{"compound": "Cu₃Co₃Te₂O₁₂", "space_group": "R3̄, rhombohedral", "method": "r²SCAN+U with independent particles and r²SCAN+U's gap, where absorption reaches 1 per μm", "remark": "by direct transitions alone, 0.23 eV above the indirect gap", "photon energy at which the absorption coefficient reaches 1 μm⁻¹ [eV]": 1.76}
{"compound": "ZnGaAsS", "space_group": "R3m, rhombohedral", "system": "gap: own, wavelength: 589, thickness: 500", "method": "r²SCAN with independent particles and r²SCANh's gap, where absorption reaches 1 per μm", "photon energy at which the absorption coefficient reaches 1 μm⁻¹ [eV]": 2.16}
{"compound": "ZrSnO₄", "space_group": "Cmmm, orthorhombic", "system": "gap: own, wavelength: 589, thickness: 500", "method": "r²SCAN with independent particles and PBE0's gap, where absorption reaches 1 per μm", "remark": "0.71 eV above the gap", "photon energy at which the absorption coefficient reaches 1 μm⁻¹ [eV]": 5.42}
{"compound": "orthorhombic GeS₂", "space_group": "Fdd2, orthorhombic", "system": "gap: HSE06, wavelength: 589, thickness: 500", "method": "r²SCAN with independent particles and HSE06's gap, where absorption reaches 1 per μm", "remark": "by direct transitions alone, 0.09 eV above the indirect gap", "photon energy at which the absorption coefficient reaches 1 μm⁻¹ [eV]": 3.65}